Calculated properties

Within r²SCAN, SrCaAu2Si2 (space group P-3m1) is found to have a formation energy from the elements of -0.71 eV atom⁻¹. HfS3SeSn (space group Cm, No. 8) was studied in r²SCAN+D3(BJ), where its atomic volume equals 23.7 Å3/atom. CuMoFe2Pt4 (space group P4/mmm) (+0.75% biaxial strain in the (001) plane) was studied in PBEsol+DMFT, where its largest persistent d-electron local moment in the paramagnet equals 2.640 μ_B and its maximum instantaneous local moment of a d shell equals 2.849 μ_B. Bi5As4Se (space group Immm) was studied in r²SCAN, where its formation energy from the elements equals -0.03 eV atom⁻¹. Within r²SCAN, RuZn2Zr3 (space group I4/mmm, No. 139) (I4/mmm configuration, 67% heteroatomic pairs) is found to have a theoretical density of 7.746 g/cm³, a mean NN distance of 2.857 Å, an a-axis length of 4.685 Å and a unit-cell edge length c of 19.75 Å. Au2Ni2W (space group C2/m, No. 12) (same cell size and shape as WPt2Ni2) was studied in r²SCAN, where its N(E) within ~0.2 eV of E_F equals 0.576 states/eV per atom. Within Stillinger-Weber (force field), ordered Cd0.2Hg0.8Se (space group I-4, No. 82) (-4.5% (001) biaxial strain, out-of-plane dimension fixed) is found to have a ΔE vs. the undeformed cell of 43.92 meV/atom and an average in-plane stress (σ_xx + σ_yy)/2 (tensile > 0) of -6.037 GPa. Within PBEsol+D3, ordered ZnSiP1.5As0.5 (space group C2, No. 5) is found to have a directional harmonic mean hole mass ⟨1/m_h*⟩⁻¹ of 0.246 m₀.